| Crystal | Space group | Method | Single-crystal elastic constant C11 [GPa] | Single-crystal elastic constant C12 [GPa] | Single-crystal elastic constant C13 [GPa] | Single-crystal elastic constant C22 [GPa] | Single-crystal elastic constant C23 [GPa] | Single-crystal elastic constant C33 [GPa] |
|---|---|---|---|---|---|---|---|---|
| NbPdB | Cmcm | r2SCAN | 329 | 197 | 211 | 314 | 177 | 366 |